the reaction CH3CHCH2* → CH2CHCH2* + H* on Al-terminated NiAl(100) was studied in harmonic transition-state theory on r2SCAN+rVV10//rev-vdW-DF2 (remark: the same calculation in rev-vdW-DF2 missed its lab check on barriers), where its log10 of the forward rate constant in s⁻¹ (200 °C) equals 4.0, its log10 of the forward rate constant in s⁻¹ (300 °C) equals 5.5, its log10 of the forward rate constant in s⁻¹ (400 °C) equals 6.6, its log10 of the backward rate constant in s⁻¹ (300 °C, per site at unit coverages) equals 1.8 and its log10 of the reaction probability per collision from the gas (300 °C) equals 0.0.

NH3(ad) → NH2(ad) + H(ad) on Cp/Ir(111) (Cp precoverage 1.9 × 10¹⁴ cm⁻²) (slab area 1.61 × 10⁻¹⁴ cm² per cell) was studied in harmonic transition-state theory on rev-vdW-DF2 (remark: this method missed its lab check on clean surfaces' barriers; the layer has a lower arrangement that the search missed), where its log10 of the forward rate constant in s⁻¹ (200 °C) equals 2.3, its log10 of the forward rate constant in s⁻¹ (300 °C) equals 4.1 and its log10 of the forward rate constant in s⁻¹ (400 °C) equals 5.3.

Within harmonic transition-state theory on optB88-vdW//rev-vdW-DF2, CH3OH(ads) → CH3(ads) + OH(ads) on F-covered Mo(321), initial F coverage 10.8 atoms nm⁻² (slab area 1.11 × 10⁻¹⁴ cm² per cell) (remark: the same calculation in rev-vdW-DF2 missed its lab check on clean surfaces' barriers; a structure isn't fully relaxed) is found to have a log10 of the forward rate constant in s⁻¹ (200 °C) of 5.6, a log10 of the forward rate constant in s⁻¹ (300 °C) of 7.4, a log10 of the forward rate constant in s⁻¹ (400 °C) of 8.7, a log10 of the backward rate constant in s⁻¹ (300 °C, per site at unit coverages) of -1.3 and a log10 of the reaction probability per collision from the gas (300 °C, if the layer doesn't block it) of -4.3.

Within harmonic transition-state theory on RPBE//rev-vdW-DF2, the reaction Al(N(CH3)2)I* → Al(N(CH3)2)* + I* on Al/Cu-terminated θ-CuAl2(101) (remark: the surface itself rearranges) is found to have a log10 of the forward rate constant in s⁻¹ (200 °C) of 9.0, a log10 of the forward rate constant in s⁻¹ (300 °C) of 9.6, a log10 of the forward rate constant in s⁻¹ (400 °C) of 10.0 and a log10 of the backward rate constant in s⁻¹ (300 °C, per site at unit coverages) of 9.9.

Within harmonic transition-state theory on rev-vdW-DF2, the decomposition of surface-bound Ru(CH2CHCHCH2)(CO)3 to surface-bound Ru(CH2CHCHCH)(CO)3 and hydrogen adatom on Ru(0001) (remark: this method missed its lab check on barriers; a ligand is bound by another atom than usual) is found to have a log10 of the forward rate constant in s⁻¹ (200 °C) of 11.2, a log10 of the forward rate constant in s⁻¹ (300 °C) of 11.6, a log10 of the forward rate constant in s⁻¹ (400 °C) of 11.8 and a log10 of the backward rate constant in s⁻¹ (300 °C, per site at unit coverages) of 7.7.

Within harmonic transition-state theory on optB88-vdW//rev-vdW-DF2, the decomposition of surface-bound N2O to surface-bound N2 and O on Rh(111) with 6.0 coadsorbed Cl atoms per nm² (slab area 1.01 × 10⁻¹⁴ cm² per cell) (remark: the same calculation in rev-vdW-DF2 missed its lab check on clean surfaces' barriers) is found to have a log10 of the forward rate constant in s⁻¹ (200 °C) of 8.1, a log10 of the forward rate constant in s⁻¹ (300 °C) of 8.7, a log10 of the forward rate constant in s⁻¹ (400 °C) of 9.2, a log10 of the backward rate constant in s⁻¹ (300 °C, per site at unit coverages) of -9.6 and a log10 of the reaction probability per collision from the gas (300 °C, if the layer doesn't block it) of -1.9.

the surface reaction CoH(ads) → Co(ads) + H(ads) on Co/Si-terminated CoSi2(110) was studied in harmonic transition-state theory on RPBE//rev-vdW-DF2, where its log10 of the forward rate constant in s⁻¹ (200 °C) equals 10.0, its log10 of the forward rate constant in s⁻¹ (300 °C) equals 10.5, its log10 of the forward rate constant in s⁻¹ (400 °C) equals 10.9 and its log10 of the backward rate constant in s⁻¹ (300 °C, per site at unit coverages) equals 9.6.

Ru(OH)(ads) → RuO(ads) + H(ads) on RuAl(110) with mixed Al/Ru termination was studied in harmonic transition-state theory on rev-vdW-DF2 (remark: this method missed its lab check on barriers), where its log10 of the forward rate constant in s⁻¹ (200 °C) equals 2.1, its log10 of the forward rate constant in s⁻¹ (300 °C) equals 3.8, its log10 of the forward rate constant in s⁻¹ (400 °C) equals 5.0 and its log10 of the backward rate constant in s⁻¹ (300 °C, per site at unit coverages) equals 3.5.